Compound  Space group  Case  Method  Remark  Result
Ge–Si bond oxidation in GeH(GeH₃)₂-SiH₃ (SiGe model cluster) by aqueous HO₂⁻  -  3 further explicit waters, etchant at 1 mol/L, multistep oxidation  B3LYP-D4/C-PCM  this method missed its lab check; ωB97M-V's barriers for Ge and SiGe are far above those from measured etch rates  ΔG at 25 °C from the lower to the upper of the two points defining the ωB97M-V barrier 49.7 kJ mol⁻¹
Mo((CH3)3CNH)(NH) adsorbed on Mo/N-terminated β-Mo2N(001)  -  -  optB88-vdW//rev-vdW-DF2  the same calculation in rev-vdW-DF2 missed its lab check  ΔE_form (ref. Mo(s), CH₄(g), NH₃(g), H₂(g)) 1.11 eV
non-crystalline In–Ga–Zn oxide with [In]:[Ga]:[Zn] = 3:1:1  -  In atom (bonded to 6 O; 3.17 Å from the defect) at interstitial H (charge -1; as H on metal; nearest metals Ga at 1.6 Å, Ga at 2.1 Å, Ga at 3.1 Å, In at 3.2 Å and In at 3.2 Å)  LAK on r2SCAN geometries  such values missed their lab check, which had only other elements; a learned potential made the glass; usually not the lowest form at this charge; the sign means little, as η is near 1  C_Q(¹¹⁵In) -188 MHz
gaseous CO  -  10 Pa in 100 Pa of N2  unimolecular rate theory on ωB97M(2)//PBE0-D3(BJ)  the same calculation in ωB97M-V missed its lab check on main-group rates  decadic logarithm of the maximum total rate coefficient for single-step unimolecular decomposition in s⁻¹ at 100 °C -142.8; decadic logarithm of the maximum total rate coefficient for single-step unimolecular decomposition in s⁻¹ at 200 °C -111.2; decadic logarithm of the maximum total rate coefficient for single-step unimolecular decomposition in s⁻¹ at 300 °C -90.6; decadic logarithm of the maximum total rate coefficient for single-step unimolecular decomposition in s⁻¹ at 400 °C -76.1
hydroxylated α-quartz SiO₂(0001) (9.7 geminal silanols/nm²)  -  etch step (*O)SiF3 + H2(g) → *OH + SiHF3(g) (H2 breaking the last Si-O back bond; once the site has reacted with 1 HF), 1.44 nm² cell  r2SCAN+rVV10  -  slab HOMO energy vs. vacuum before the reaction step -8.18 eV; position of the slab's lowest empty level prior to reaction, with the vacuum level set to zero -1.92 eV; highest occupied orbital energy ε_HOMO of the slab relative to E_vac (post-step, any volatile product removed) -8.14 eV; E_LUMO of the reacted slab (E_vac = 0, any gas product removed) -1.90 eV
reaction Ir(C2H4)(Cp)* → Ir(Cp)* + C2H4* on Ir(211)  -  -  rev-vdW-DF2  this method missed its lab check  forward activation barrier from the adsorbed reactant 0.35 eV
the gas-phase dissociative ionization e⁻ + AsH2(SH) → AsH(SH) + H⁺ + 2 e⁻  -  -  ωB97M-V//ωB97X-D3(BJ)  not checked against measurements  minimum energy thermochemically required for the reaction at 0 K 16.31 eV
La3B2N4  Immm  r2SCAN structure, axes a < b < c  r²SCAN  -  ρλ along the a axis at constant λ 32.8 ×10⁻¹⁶ Ω m²; product of bulk resistivity and electron mean free path for current along b, with constant mean free path 42.8 ×10⁻¹⁶ Ω m²; (ρ₀λ)_c, constant mean free path 76.3 ×10⁻¹⁶ Ω m²; ρλ product (constant mean free path, from the direction-averaged conductivity) 44.8 ×10⁻¹⁶ Ω m²
non-crystalline In–Ga–Zn oxide with [In]:[Ga]:[Zn] = 1:2:1  -  O atom (bonded to 1 In, 2 Ga and 1 Zn; 3.14 Å from the defect) at an O vacancy (charge 0; the missing O was bonded to 1 In, 2 Ga and 1 Zn; nearest metals In at 1.4 Å, Ga at 1.8 Å, Zn at 2.5 Å, Ga at 2.5 Å and Ga at 3.5 Å)  HSE06 on r2SCAN geometries  such values missed their lab check; a learned potential made the glass  nuclear quadrupole coupling constant C_Q of ¹⁷O -1.42 MHz
isolated neutral Ne–Os diatomic system  -  lowest electronic state found, relative to the separate atoms  scalar-relativistic r2SCAN  not checked against measurements; lacks spin-orbit coupling, which matters here  interatomic potential at 1.5 Å 8.849 eV; interatomic potential at 1.6 Å 5.944 eV; interatomic potential at 1.8 Å 2.624 eV; interatomic potential at 2 Å 1.170 eV; interatomic potential at 2.2 Å 0.537 eV; interatomic potential at 2.4 Å 0.248 eV
Ti  P63/mmc  Ag migration by the interstitial mechanism  RPBE on r2SCAN geometries  not checked against measurements  solution energy at the highest saddle point, relative to bulk Ag 3.44 eV; true interstitial energy above the ground-state configuration on a host lattice site 0.34 eV
aqueous-phase [In(C₂H₇O₇P₂)(H₂O)₄]2+  -  octahedral, singlet, ligand bound by 2 phosphoryl O, protonated at alcohol O and phosphoryl O ×3; ligand, in any protonation state: 1-hydroxyethane-1,1-diphosphonate  ωB97M-V/SMD//B3LYP-D4 with 12 explicit outer waters  -  total outer-water charge (IAO) 0.89 e